Calculated properties

A Ga atom (bonded to 5 O; 3.79 Å from the defect) at interstitial H (charge -1; as H on metal; nearest metals Zn at 1.6 Å, In at 2.0 Å, Zn at 2.5 Å, Zn at 2.5 Å and Ga at 3.0 Å) in glassy InGaZnO₄ was studied in r2SCAN (remark: not checked against measurements; a learned potential made the glass; usually not the lowest form at this charge; without the cell's charged background, about 0.2 eV higher per unit of positive charge; with the core hole its sign may differ), where its initial-state contribution to the Ga 1s binding energy shift from the average over Ga atoms in the defect-free film equals 0.11 eV and its initial-state contribution to the Ga 1s binding energy shift, referenced to the same atom with no defect present equals -0.24 eV.